Simulation summary

formula & symmetry & case & functional & remark & result \\
\hline
GaP (F-43m) with Mg on 6.25% of the Ga sites (1.5×10²¹ cm⁻³) & - & periodic array of neutral dopants, at the undoped r2SCAN lattice, no spin-orbit coupling & HSE06 on r²SCAN geometries & this method missed its lab check & theoretical change in the band gap (undoped host with as many holes in jellium) 0.012 eV; optical effective mass (undoped host with as many holes in jellium) 0.475 m_e; unscreened plasma energy (undoped host with as many holes in jellium) 2.12 eV \\
an extra Si atom in amorphous Cu50Zr50 & - & relaxed from the largest voids, mean over sites & r²SCAN & not checked against measurements; a learned potential made the glass & solution energy (against bulk Si) -1.17 eV; solution energy at the easiest hop's saddle (against bulk Si) -0.27 eV \\
diamond cubic Si & Fd-3m & Al on Si's site next to interstitial O, net spin 1 μB at charge 0 and 0 μB at charge -1 & HSE06 & one charge is never the lowest (negative U); from an extrapolated curve; such barriers missed their lab check, and real ones can be far lower & classical capture barrier from the configuration-coordinate curves (electron capture at charge 0) 0.45 eV; Marcus capture barrier (electron capture at charge 0) 0.59 eV; classical capture barrier from the configuration-coordinate curves (hole capture at charge -1) 0.00 eV; Marcus capture barrier (hole capture at charge -1) 0.00 eV \\
amorphous Si3N4 with 4.3 NH2 and 4.3 NH per nm² & - & F atom (bonded to Si of the surface) of reacted hexafluorobutadiene (split into C4F5 (on N) and F (on Si)), coverage 0.86 per nm² & r²SCAN ΔSCF on r²SCAN+rVV10 geometries & not checked against measurements; one small patch, and a learned potential made the glass; the surface is metastable, as it has a lower form; other products may be lower & core-level F 1s binding-energy shift (relative to F bonded to C in gaseous C4F6, F-C 1.31 Å) -5.07 eV; initial-state part of the F 1s shift (relative to F bonded to C in gaseous C4F6, F-C 1.31 Å) -3.72 eV; final-state (screening) part of the F 1s shift (relative to F bonded to C in gaseous C4F6, F-C 1.31 Å) -1.35 eV \\
theta-Al2O3 & C2/m & F on O's site next to N on O's site, charge -1, spin 1/2, on the O site with 3 Al at a mean 1.83 Å and the O site with 4 Al at a mean 1.93 Å, about C1 symmetry, nucleus: O with 4 Al at 1.80 to 1.98 Å, 1.8 Å from the atom with the most spin & HSE06 & this charge is never the stable one & principal ¹⁷O hyperfine value (smallest in size) -69.4 MHz; principal ¹⁷O hyperfine value (middle in size) -69.8 MHz; principal ¹⁷O hyperfine value (largest in size) -83.9 MHz; core-polarization part of the isotropic ¹⁷O hyperfine coupling 2.27 MHz \\
the reaction AlFI2* → AlFI* + I* on Al-terminated D023-ZrAl3(110) & - & - & optB88-vdW//rev-vdW-DF2 & this method puts whole depositions too far uphill & reaction energy (each species adsorbed separately) 0.03 eV \\
amorphous indium gallium zinc oxide with an atomic ratio of In:Ga:Zn = 1:3:2 & - & O atom (bonded to 2 Ga and 1 Zn at 1.83 to 1.97 Å), defect-free, melt-quenched sample 6 & LAK on r²SCAN geometries & such values missed their lab check; a learned potential made the glass & quadrupole coupling C_Q of ¹⁷O 4.35 MHz \\
elementary step Si$_3$H$_8$* + I* → SiH$_3$SiH$_2$SiH$_2$* + HI* on hexagonal MoSi$_2$(10-11) with Si termination & - & - & r²SCAN+rVV10//rev-vdW-DF2 & the same calculation in rev-vdW-DF2 missed its lab check; the surface itself rearranges; the barrier may be too low, as DFT didn't follow the whole path & activation barrier from the separately adsorbed reactants 1.30 eV \\